Relaxed structures from a DFT study of interstitial C near the interface of SiO2 on 4H-SiC(1-100)

They can include metastable forms and reference structures, such as a clean host or a free molecule. Learned potentials proposed many of the starting structures, and made any amorphous part.

A periodic cell (C81H4O69Si112, charge +2), relaxed in r2SCAN:
266
Lattice="12.3112 0 0 0 10.0772 0 -0.1149 0.7693 25.09" pbc="T T T"
Si 7.616 5.228 0.12
Si 4.504 5.276 0.179
C 1.46 7.181 0.203
C 4.597 7.186 0.173
C 7.619 7.27 0.186
H 3.015 10.047 0.189
Si 10.738 5.136 0.346
Si 1.465 5.288 0.293
C 10.701 7.029 0.356
C 6.085 4.601 1.006
Si 6.105 2.69 1.131
Si 12.279 2.655 1.144
Si 3.006 2.793 1.102
C 9.114 4.562 1.083
Si 3.017 7.767 1.131
Si 9.129 2.686 1.196
C 12.284 4.541 1.161
C 3.015 4.682 1.179
Si 6.051 7.795 1.201
Si 12.27 7.759 1.181
C 3.021 9.635 1.207
C 12.22 9.638 1.196
Si 9.238 7.794 1.253
C 9.195 9.649 1.272
C 6.105 9.65 1.273
C 1.509 2.091 2.015
C 4.541 2.12 1.98
C 10.706 2.098 2.036
Si 1.481 0.2 2.059
Si 4.528 0.226 2.091
Si 10.741 0.206 2.144
C 7.613 2.093 2.082
Si 7.637 0.207 2.161
Si 6.09 5.213 2.89
Si 9.155 5.201 2.918
Si 12.265 5.203 2.949
C 3.025 7.144 2.915
C 6.105 7.111 2.915
C 9.165 7.1 2.943
C 12.261 7.106 2.933
Si 3.02 5.254 2.95
Si 1.492 2.714 3.816
Si 4.55 2.72 3.806
Si 10.715 2.713 3.832
C 1.489 4.602 3.836
C 4.564 4.605 3.799
C 7.624 4.597 3.8
C 10.704 4.597 3.803
Si 1.488 7.753 3.837
Si 4.553 7.757 3.829
C 1.477 9.642 3.83
C 4.559 9.648 3.841
Si 7.631 2.713 3.855
Si 7.633 7.74 3.855
Si 10.735 7.739 3.85
C 7.646 9.626 3.88
C 10.722 9.628 3.873
Si 3.014 0.193 4.733
Si 6.094 0.195 4.746
Si 12.265 0.192 4.749
C 3.022 2.087 4.694
C 6.088 2.086 4.694
C 9.181 2.085 4.718
C 12.256 2.088 4.697
Si 9.188 0.19 4.767
Si 1.485 5.231 5.624
Si 4.567 5.231 5.597
Si 7.64 5.229 5.605
Si 10.715 5.228 5.605
C 1.489 7.126 5.609
C 4.569 7.127 5.592
C 7.648 7.12 5.605
C 10.721 7.12 5.606
Si 3.021 2.712 6.482
Si 6.102 2.71 6.478
Si 9.191 2.711 6.508
Si 12.253 2.714 6.492
C 3.031 4.601 6.494
C 6.1 4.597 6.467
C 9.185 4.599 6.483
C 12.247 4.602 6.493
Si 3.031 7.748 6.507
Si 6.109 7.75 6.498
Si 9.189 7.749 6.513
Si 12.261 7.749 6.516
C 3.021 9.636 6.497
C 6.109 9.636 6.499
C 9.195 9.636 6.519
C 12.261 9.636 6.509
C 4.566 2.083 7.332
C 1.474 2.086 7.357
C 7.644 2.085 7.357
C 10.731 2.093 7.4
Si 1.484 10.269 7.399
Si 4.566 10.265 7.379
Si 7.652 10.269 7.396
Si 10.733 10.272 7.419
Si 6.105 5.229 8.249
Si 3.037 5.228 8.294
Si 9.193 5.233 8.278
Si 12.245 5.231 8.292
C 3.043 7.122 8.279
C 6.127 7.12 8.255
C 9.196 7.126 8.276
C 12.255 7.124 8.29
Si 1.469 2.704 9.14
Si 4.575 2.709 9.095
Si 7.648 2.712 9.137
C 7.64 4.599 9.102
C 4.579 9.62 9.136
Si 10.737 2.719 9.202
C 1.473 4.594 9.151
C 4.592 4.598 9.172
C 10.713 4.61 9.213
Si 1.496 7.749 9.168
Si 4.605 7.737 9.161
Si 7.66 7.753 9.17
Si 10.717 7.755 9.2
C 1.484 9.636 9.168
C 7.665 9.637 9.158
C 10.742 9.643 9.189
C 3.033 2.052 9.919
C 6.095 2.074 9.965
C 9.181 2.083 10.028
Si 3.044 10.232 10.027
Si 6.114 10.267 10.014
C -0.03 2.106 10.118
Si -0.038 10.279 10.105
Si 9.203 10.278 10.068
Si 1.473 5.242 10.927
Si 7.637 5.239 10.857
C 1.507 7.133 10.937
C 4.653 7.117 10.94
C 7.671 7.137 10.947
Si 4.637 5.224 10.995
Si 10.71 5.264 11.029
C 10.703 7.157 11.002
Si 3.023 2.704 11.622
Si 6.057 2.679 11.724
Si 9.2 2.689 11.806
C 3.023 4.592 11.75
C 9.115 4.564 11.776
Si 3.098 7.702 11.789
Si -0.037 7.776 11.819
Si 6.163 7.803 11.847
C 3.062 9.573 11.804
C 6.128 9.676 11.777
Si -0.024 2.763 11.946
C 6.199 4.553 11.865
C -0.052 4.659 11.931
Si 9.168 7.821 11.89
C -0.029 9.636 11.896
C 9.212 9.698 11.855
C 4.505 2.091 12.587
C 7.594 2.117 12.641
C 1.604 2.055 12.665
C 10.724 2.096 12.727
Si 1.561 10.228 12.707
Si 4.581 10.279 12.665
Si 7.638 10.329 12.694
Si 10.755 10.302 12.811
O 8.697 4.946 13.146
O 3.27 6.93 13.241
O 12.246 7.122 13.319
Si 7.157 4.45 13.53
Si 2.985 5.336 13.463
O 6.375 7.489 13.473
O 8.97 7.56 13.52
Si 0.081 5.523 13.613
H 10.65 2.489 13.752
O 7.299 2.838 13.892
O 2.125 2.527 13.963
Si 3.772 2.775 14.126
H 4.615 9.823 14.069
O 1.556 5.244 14.203
O 1.733 9.72 14.235
O 7.601 9.712 14.207
O 4.014 4.404 14.321
Si 7.65 8.082 14.348
O 10.832 9.85 14.388
O 11.362 5.123 14.784
O 6.69 5.131 14.881
O 4.244 2.064 15.471
Si 1.775 8.997 15.677
O 2.804 7.734 15.761
O 7.657 7.793 15.944
Si 11.204 9.404 15.904
O 0.252 8.519 15.972
O 11.076 3.071 16.349
Si 11.348 4.671 16.331
Si 6.133 5.165 16.391
O 5.11 6.422 16.433
O 9.983 8.629 16.593
Si 4.03 7.539 16.813
O 2.292 10.094 16.769
O 11.5 0.587 16.868
Si 4.224 2.84 16.892
O 5.507 3.789 16.961
O 2.97 3.857 17.001
O 0.458 4.921 17.109
O 10.131 5.397 17.086
O 4.655 9.047 17.067
Si 8.54 8.312 17.233
O 7.424 5.266 17.316
Si 11.725 2.051 17.419
O 0.967 2.415 17.687
Si 3.618 10.165 17.708
Si 1.567 3.923 17.77
O 4.185 1.591 17.929
Si 8.823 5.515 18.02
O 7.842 9.601 17.988
O 3.36 7.107 18.237
O 8.728 7.124 18.361
O 11.039 2.295 18.868
O 8.931 4.375 19.193
O 3.268 9.601 19.198
O 1.905 4.339 19.299
Si 3.524 8.038 19.546
O 9.782 9.824 19.534
Si 8.184 10.188 19.479
O 8 1.752 19.772
O 12.204 8.33 19.956
O 5.043 7.864 20.069
Si 8.642 3.211 20.303
Si 11.372 2.254 20.45
Si 11.074 9.42 20.414
O 2.43 7.559 20.617
O 7.256 9.316 20.557
Si 1.292 4.412 20.781
O 11.777 0.73 20.857
O 0.511 5.838 20.925
Si 0.859 7.418 20.927
O 0.237 3.21 20.976
O 9.981 2.76 21.113
Si 6.275 8.09 21.054
O 7.069 6.677 21.219
O 7.821 4.097 21.452
O 10.36 8.693 21.648
O 2.489 4.204 21.897
Si 7.895 5.588 22.081
O 9.414 6.256 22.211
O 0.631 7.958 22.444
O 5.592 8.331 22.54
Si 9.807 7.724 22.716
O 8.293 8.493 23.061
O 2.95 8.913 23.104
Si 2.744 4.532 23.451
O 7.409 5.563 23.647
Si 1.398 8.776 23.593
Si 4.478 8.849 23.59
O 4.089 5.452 23.747
O 0.781 10.301 23.676
O 4.943 10.437 23.747
O 10.488 0.788 23.907
O 1.446 5.427 23.881
H 10.687 5.498 24.023
O 10.643 8.104 24.03
C 7.773 8.828 24.144
O 7.629 10.344 24.103
O 2.866 3.283 24.538
Si 12.007 1.025 24.567
Si 6.025 1.017 24.701
Si 9.143 1.101 24.719
O 6.074 2.624 24.739
O 12.174 2.649 24.748
O 8.898 2.692 24.787

A periodic cell (C81H4O69Si112, charge +1, net moment 1 μB), relaxed in r2SCAN:
266
Lattice="12.3112 0 0 0 10.0772 0 -0.1149 0.7693 25.09" pbc="T T T"
Si 7.636 5.14 0.199
Si 4.517 5.283 0.181
C 1.468 7.186 0.207
C 4.602 7.194 0.161
H 3.027 10.041 0.173
Si 1.473 5.295 0.298
C 7.645 7.107 0.31
Si 10.742 5.138 0.364
C 10.715 7.029 0.355
C 6.077 4.587 1.042
Si 6.088 2.689 1.145
Si 3.016 2.791 1.115
C 9.145 4.557 1.144
Si 3.031 7.77 1.12
Si 9.174 2.701 1.24
Si 12.287 2.654 1.157
C 12.294 4.542 1.17
C 3.024 4.684 1.183
Si 6.069 7.783 1.182
Si 9.225 7.786 1.211
Si 12.272 7.766 1.174
C 3.031 9.638 1.196
C 12.221 9.643 1.187
C 6.146 9.657 1.189
C 9.183 9.663 1.189
Si 1.487 0.201 2.045
Si 4.568 0.217 2.042
C 1.518 2.094 2.026
C 4.539 2.114 2.005
Si 7.65 0.199 2.112
Si 10.721 0.196 2.11
C 7.624 2.093 2.075
C 10.733 2.091 2.074
Si 6.094 5.223 2.899
Si 9.168 5.221 2.938
C 3.032 7.147 2.914
C 6.101 7.121 2.924
C 9.183 7.12 2.941
C 12.267 7.11 2.933
Si 12.273 5.208 2.952
Si 3.029 5.258 2.951
Si 1.5 2.714 3.82
Si 4.555 2.717 3.808
Si 7.639 2.713 3.844
Si 10.731 2.712 3.845
C 1.498 4.604 3.842
C 4.568 4.606 3.808
C 7.632 4.603 3.809
C 10.717 4.601 3.819
Si 7.642 7.748 3.839
Si 10.736 7.744 3.843
Si 1.495 7.756 3.828
Si 4.562 7.762 3.824
C 1.484 9.644 3.823
C 4.574 9.651 3.818
C 7.654 9.633 3.859
C 10.724 9.63 3.858
Si 3.028 0.194 4.714
Si 6.106 0.196 4.724
Si 9.192 0.191 4.749
Si 12.269 0.193 4.734
C 3.028 2.089 4.704
C 6.098 2.089 4.696
C 9.188 2.088 4.722
C 12.269 2.091 4.713
Si 1.492 5.234 5.623
Si 4.572 5.234 5.596
Si 7.646 5.233 5.602
Si 10.725 5.233 5.607
C 1.496 7.128 5.608
C 4.573 7.13 5.594
C 7.656 7.125 5.601
C 10.731 7.123 5.608
Si 3.027 2.712 6.482
Si 6.11 2.711 6.472
Si 9.197 2.713 6.504
Si 12.263 2.715 6.494
C 3.037 4.602 6.499
C 6.106 4.599 6.471
C 9.193 4.602 6.487
C 12.256 4.604 6.501
Si 3.038 7.75 6.501
Si 6.117 7.752 6.489
Si 9.196 7.752 6.504
Si 12.267 7.75 6.51
C 3.03 9.638 6.488
C 6.117 9.639 6.489
C 9.201 9.639 6.512
C 12.267 9.638 6.503
C 4.574 2.084 7.333
C 1.482 2.087 7.365
C 7.651 2.087 7.359
C 10.738 2.095 7.403
Si 1.492 10.27 7.389
Si 4.574 10.266 7.368
Si 7.659 10.27 7.385
Si 10.739 10.274 7.41
Si 6.111 5.23 8.246
Si 3.042 5.229 8.293
Si 9.199 5.235 8.275
Si 12.252 5.233 8.291
C 3.048 7.124 8.28
C 6.134 7.122 8.252
C 9.202 7.128 8.275
C 12.263 7.126 8.291
Si 1.476 2.705 9.14
Si 4.582 2.71 9.092
Si 7.654 2.713 9.133
C 7.646 4.6 9.104
C 4.586 9.621 9.131
Si 10.742 2.72 9.199
C 1.479 4.594 9.156
C 4.598 4.599 9.174
C 10.719 4.611 9.217
Si 4.611 7.738 9.155
Si 1.502 7.75 9.165
Si 7.666 7.754 9.164
Si 10.723 7.755 9.195
C 1.49 9.636 9.165
C 7.671 9.638 9.154
C 10.748 9.644 9.186
C 3.041 2.052 9.921
C 6.101 2.074 9.965
C 9.187 2.084 10.029
Si 3.05 10.232 10.021
Si 6.12 10.268 10.008
C -0.024 2.106 10.12
Si -0.032 10.279 10.099
Si 9.208 10.278 10.062
Si 1.478 5.242 10.927
Si 7.642 5.239 10.854
C 1.512 7.133 10.939
C 4.658 7.117 10.938
C 7.676 7.137 10.945
Si 4.642 5.224 10.992
Si 10.715 5.264 11.028
C 10.708 7.157 11.001
Si 3.029 2.704 11.62
Si 6.063 2.679 11.721
Si 9.204 2.688 11.804
C 3.028 4.592 11.752
C 9.119 4.565 11.778
Si 3.104 7.701 11.785
Si -0.033 7.774 11.818
Si 6.169 7.803 11.842
C 3.068 9.572 11.802
C 6.133 9.676 11.774
Si -0.021 2.762 11.944
C 6.204 4.552 11.865
C -0.049 4.658 11.936
Si 9.173 7.82 11.885
C -0.024 9.635 11.895
C 9.217 9.697 11.853
C 4.511 2.091 12.589
C 7.598 2.116 12.64
C 1.608 2.054 12.663
C 10.728 2.094 12.728
Si 1.566 10.227 12.703
Si 4.587 10.278 12.661
Si 7.643 10.327 12.69
Si 10.759 10.299 12.809
O 8.7 4.944 13.15
O 3.277 6.928 13.238
O 12.247 7.12 13.321
Si 7.159 4.448 13.527
Si 2.989 5.335 13.462
O 6.38 7.489 13.47
O 8.975 7.559 13.516
Si 0.083 5.522 13.618
H 10.656 2.487 13.753
O 7.303 2.836 13.892
O 2.126 2.527 13.962
Si 3.773 2.774 14.125
H 4.622 9.822 14.066
O 1.561 5.247 14.204
O 1.735 9.726 14.236
O 7.606 9.711 14.204
O 4.014 4.402 14.325
Si 7.655 8.08 14.345
O 10.834 9.845 14.387
O 11.372 5.125 14.799
O 6.681 5.126 14.876
O 4.239 2.06 15.472
O 2.807 7.731 15.739
Si 1.779 8.994 15.672
O 7.661 7.786 15.939
Si 11.204 9.395 15.904
O 0.256 8.514 15.966
Si 11.356 4.66 16.343
O 11.088 3.059 16.352
Si 6.133 5.155 16.39
O 5.104 6.407 16.439
O 9.986 8.613 16.589
Si 4.021 7.526 16.806
O 2.298 10.08 16.774
O 11.501 0.577 16.867
Si 4.226 2.828 16.897
O 2.976 3.847 17.022
O 5.511 3.776 16.959
O 0.465 4.908 17.123
O 10.137 5.373 17.108
O 4.657 9.029 17.059
Si 8.542 8.299 17.235
O 7.431 5.255 17.302
Si 11.73 2.038 17.428
O 0.974 2.4 17.69
Si 3.627 10.146 17.712
Si 1.57 3.909 17.79
O 4.195 1.574 17.927
Si 8.82 5.494 18.031
O 7.842 9.589 17.981
O 3.317 7.101 18.213
O 8.726 7.107 18.358
O 11.047 2.283 18.874
O 8.903 4.349 19.199
O 3.287 9.581 19.201
O 1.902 4.32 19.32
Si 3.522 8.008 19.537
O 9.771 9.807 19.53
Si 8.169 10.16 19.488
O 7.987 1.727 19.781
O 5.056 7.791 19.994
O 12.156 8.296 20.003
Si 8.623 3.187 20.323
Si 11.366 2.234 20.462
O 7.237 9.264 20.533
Si 11.033 9.4 20.453
O 2.419 7.552 20.607
Si 1.291 4.394 20.808
O 11.76 0.709 20.864
O 0.516 5.822 20.949
O 0.233 3.191 20.985
Si 0.853 7.406 20.955
Si 6.249 8.041 21.037
O 9.974 2.745 21.111
O 7.037 6.626 21.25
O 7.814 4.072 21.473
O 10.264 8.717 21.678
O 2.489 4.184 21.915
Si 7.894 5.558 22.119
O 9.413 6.236 22.2
O 0.643 7.963 22.46
O 5.482 8.295 22.459
Si 9.761 7.71 22.746
O 8.194 8.349 23.103
O 2.95 8.972 23.126
Si 2.753 4.524 23.471
Si 1.404 8.802 23.607
Si 4.496 8.904 23.588
O 7.448 5.536 23.698
O 0.758 10.311 23.673
O 5 10.464 23.712
O 4.102 5.436 23.756
O 7.652 0.863 23.897
O 10.48 0.852 23.882
O 1.458 5.431 23.885
H 10.666 5.488 24.044
O 10.642 8.099 24.026
C 7.484 8.406 24.121
Si 11.976 1.041 24.558
Si 6.158 1.101 24.577
Si 9.079 1.224 24.617
O 2.857 3.277 24.554
O 5.965 2.713 24.754
O 12.194 2.66 24.762
O 9.068 2.842 24.817

A periodic cell (C81H4O69Si112), relaxed in r2SCAN:
266
Lattice="12.3112 0 0 0 10.0772 0 -0.1149 0.7693 25.09" pbc="T T T"
C 10.66 7.006 0.1
C 4.572 7.193 0.145
Si 4.503 5.294 0.192
C 1.457 7.168 0.23
H 3.019 10.023 0.17
Si 10.723 5.116 0.304
Si 7.599 5.187 0.252
Si 1.463 5.282 0.301
C 7.637 7.109 0.344
Si 12.263 2.659 1.147
Si 3 2.782 1.126
C 6.049 4.594 1.081
C 9.134 4.575 1.149
Si 12.202 7.737 1.061
Si 3.023 7.765 1.109
Si 9.212 7.752 1.14
Si 6.06 2.711 1.163
Si 9.158 2.722 1.242
C 12.27 4.553 1.165
C 3.008 4.674 1.191
Si 6.049 7.776 1.158
C 3.005 9.636 1.198
C 12.179 9.625 1.171
C 6.115 9.667 1.162
C 9.16 9.656 1.17
Si 1.454 0.188 2.028
Si 4.547 0.214 2.034
C 1.489 2.088 2.024
C 4.517 2.112 2.024
Si 7.626 0.193 2.087
Si 10.688 0.193 2.092
C 7.607 2.096 2.071
C 10.715 2.092 2.075
Si 6.072 5.231 2.906
Si 9.162 5.232 2.929
Si 12.249 5.214 2.936
C 3.017 7.146 2.914
C 6.082 7.13 2.922
C 9.184 7.128 2.914
C 12.224 7.113 2.874
Si 3.012 5.259 2.95
Si 1.478 2.714 3.812
Si 4.535 2.718 3.812
Si 7.624 2.716 3.836
Si 10.715 2.713 3.839
C 1.475 4.606 3.838
C 4.549 4.607 3.82
C 7.62 4.609 3.809
C 10.703 4.6 3.82
Si 10.717 7.744 3.819
Si 1.464 7.753 3.789
Si 4.546 7.763 3.818
Si 7.635 7.751 3.811
C 1.46 9.641 3.813
C 7.635 9.636 3.847
C 4.555 9.651 3.817
C 10.703 9.632 3.85
Si 3.006 0.192 4.702
Si 6.09 0.196 4.714
Si 9.173 0.191 4.736
Si 12.247 0.192 4.722
C 3.005 2.089 4.705
C 6.083 2.091 4.697
C 9.172 2.089 4.721
C 12.251 2.09 4.714
Si 1.475 5.234 5.614
Si 4.557 5.236 5.596
Si 7.636 5.236 5.594
Si 10.713 5.234 5.599
C 1.473 7.129 5.589
C 4.56 7.132 5.596
C 7.647 7.128 5.589
C 10.719 7.125 5.598
Si 3.01 2.712 6.478
Si 6.098 2.712 6.466
Si 9.184 2.713 6.498
Si 12.249 2.714 6.489
C 3.021 4.603 6.5
C 6.095 4.601 6.47
C 9.181 4.603 6.487
C 12.242 4.603 6.501
Si 3.02 7.749 6.487
Si 12.251 7.75 6.499
Si 6.108 7.753 6.479
Si 9.185 7.752 6.493
C 3.013 9.638 6.483
C 6.105 9.64 6.486
C 9.187 9.64 6.507
C 12.252 9.638 6.499
C 4.56 2.085 7.331
C 1.467 2.086 7.366
C 7.639 2.087 7.359
C 10.725 2.095 7.403
Si 1.477 10.269 7.382
Si 4.56 10.266 7.359
Si 7.646 10.27 7.379
Si 10.726 10.273 7.403
Si 6.103 5.231 8.241
Si 3.03 5.229 8.288
Si 9.19 5.235 8.27
Si 12.242 5.232 8.286
C 3.036 7.124 8.276
C 6.128 7.124 8.25
C 9.192 7.128 8.274
C 12.252 7.126 8.289
Si 1.465 2.704 9.136
Si 4.572 2.71 9.086
Si 7.645 2.713 9.129
C 7.638 4.601 9.104
Si 4.605 7.739 9.149
C 4.576 9.622 9.128
Si 10.733 2.719 9.195
C 1.468 4.594 9.157
C 4.589 4.6 9.172
C 10.711 4.611 9.216
Si 1.491 7.749 9.161
Si 7.658 7.754 9.166
Si 10.713 7.754 9.194
C 1.479 9.636 9.163
C 7.662 9.638 9.154
C 10.738 9.643 9.185
C 3.031 2.052 9.918
C 6.091 2.075 9.963
C 9.179 2.082 10.028
Si 3.04 10.232 10.016
Si 6.111 10.267 10.005
C -0.034 2.103 10.122
Si -0.04 10.276 10.098
Si 9.2 10.276 10.059
Si 1.471 5.24 10.925
Si 7.638 5.24 10.852
C 1.504 7.131 10.939
C 4.659 7.121 10.939
Si 4.638 5.227 10.987
Si 10.711 5.263 11.025
C 7.671 7.137 10.957
C 10.7 7.156 11.007
Si 3.024 2.705 11.615
Si 6.057 2.682 11.716
C 3.024 4.591 11.746
Si 9.201 2.687 11.8
C 9.118 4.563 11.773
Si 3.1 7.701 11.778
Si -0.039 7.769 11.823
C 3.061 9.572 11.801
C 6.128 9.678 11.775
Si -0.026 2.759 11.943
C 6.2 4.556 11.866
C -0.055 4.654 11.938
Si 6.169 7.806 11.864
Si 9.165 7.82 11.901
C -0.026 9.632 11.899
C 9.211 9.697 11.853
C 4.506 2.092 12.582
C 7.594 2.121 12.631
C 1.606 2.06 12.661
C 10.723 2.088 12.733
Si 1.564 10.234 12.706
Si 4.581 10.281 12.658
Si 7.639 10.335 12.685
Si 10.755 10.29 12.812
O 8.703 4.951 13.144
O 3.281 6.922 13.224
O 12.234 7.107 13.325
Si 7.164 4.451 13.525
Si 2.991 5.332 13.454
O 6.391 7.521 13.504
O 8.971 7.577 13.541
Si 0.083 5.509 13.625
H 10.647 2.485 13.756
O 7.308 2.838 13.887
O 2.129 2.533 13.96
Si 3.777 2.775 14.122
H 4.615 9.827 14.062
O 1.567 5.249 14.201
O 7.608 9.747 14.209
O 4.02 4.403 14.317
O 1.74 9.775 14.25
Si 7.668 8.121 14.389
O 10.83 9.804 14.38
O 11.394 5.081 14.816
O 6.708 5.126 14.882
O 4.266 2.055 15.458
O 2.864 7.76 15.657
Si 1.816 9.004 15.669
O 0.3 8.492 15.947
Si 11.253 9.382 15.894
O 7.71 7.896 16.002
Si 11.377 4.668 16.38
Si 6.158 5.151 16.396
O 5.13 6.4 16.414
O 11.07 3.079 16.464
O 10.063 8.623 16.652
O 11.6 0.602 16.777
Si 4.046 7.527 16.753
O 2.336 10.05 16.812
Si 4.252 2.807 16.892
O 2.982 3.802 16.997
O 5.527 3.772 16.959
O 4.708 9.018 17.012
O 0.5 4.918 17.134
O 10.167 5.428 17.111
O 7.461 5.266 17.301
Si 8.618 8.35 17.32
Si 11.741 2.012 17.477
Si 3.691 10.108 17.727
O 0.963 2.428 17.779
Si 1.604 3.919 17.811
O 4.237 1.55 17.917
Si 8.848 5.508 18.043
O 3.261 7.106 18.11
O 8.076 9.661 18.154
O 8.747 7.113 18.395
O 11.026 2.058 18.924
O 8.955 4.336 19.178
O 3.424 9.514 19.214
O 2.004 4.359 19.314
Si 3.583 7.909 19.486
O 5.155 7.546 19.75
Si 8.164 10.173 19.73
O 8.068 1.771 19.961
O 12.102 8.258 20.219
O 9.628 9.601 20.189
Si 8.709 3.278 20.412
Si 11.412 2.182 20.499
O 2.43 7.479 20.517
O 6.992 9.368 20.553
Si 1.361 4.362 20.797
O 0.345 3.118 20.874
Si 11.058 9.333 20.893
O 11.768 0.701 21.032
O 0.54 5.755 20.961
Si 0.903 7.336 21.012
Si 6.083 8.06 20.991
O 10.091 2.853 21.15
O 7.06 6.82 21.444
O 7.997 4.293 21.517
O 2.526 4.151 21.93
O 4.836 8.357 22.004
Si 7.978 5.753 22.261
O 10.807 8.725 22.362
O 9.445 6.477 22.568
O 0.858 7.793 22.555
O 2.93 9.177 23.301
Si 9.984 7.824 23.361
O 8.581 8.706 23.432
Si 2.761 4.497 23.493
O 6.47 8.712 23.493
Si 4.54 8.952 23.512
Si 1.434 8.805 23.659
O 0.645 10.248 23.66
O 4.939 10.568 23.665
O 4.098 5.417 23.777
O 7.378 5.546 23.766
O 10.432 0.877 23.885
O 7.598 1.006 23.89
O 1.449 5.378 23.905
H 10.694 5.237 24.075
C 7.496 8.417 24.093
Si 6.097 1.166 24.549
Si 11.929 1.039 24.552
Si 9.031 1.257 24.613
O 2.856 3.25 24.572
O 12.182 2.654 24.758
O 5.897 2.772 24.767
O 9.076 2.876 24.824
